Computed values

| Formula | Symmetry | Functional | Mean electron mass [electron masses] |
|---|---|---|---|
| ZnHPO4·H2O | P-1, No. 2 | r2SCAN+rVV10 | 0.47 |
| neodymium magnesium ruthenium oxide Nd2MgRuO6 | P2_1/c, No. 14 | DFT-r2SCAN | 13.00 |
| zinc niobium fluoride ZnNbF6 | P312, No. 149 | DFT-r2SCAN | 49.00 |
| RbKTl2Br4 | P2/m | r2SCAN+rVV10 | 0.45 |
| vanadium technetium oxide VTc2O8 | C2/m, No. 12 | r2SCAN+rVV10 | 1.10 |
| rubidium barium tin oxide Rb2BaSnO4 | I-4, No. 82 | DFT-r2SCAN | 0.45 |
| calcium mercury bromide CaHgBr2 | R-3m, No. 166 | r2SCAN+rVV10 | 0.83 |
| Ca4NdO(BO3)3 | Cm | DFT-r2SCAN | 1.00 |
| rubidium thulium mercury telluride RbTmHgTe3 | Cmcm, No. 63 | r2SCAN+rVV10 | 0.35 |
| C9H7BrCuN3O2 | P-1, No. 2 | r2SCAN+rVV10 | 5.40 |
| barium neptunium sulfide Ba2NpS6 | P4_2/nmc, No. 137 | r2SCAN+rVV10 | 3.40 |
| calcium hafnium oxide CaHf15O31 | P1, No. 1 | DFT-r2SCAN | 4.00 |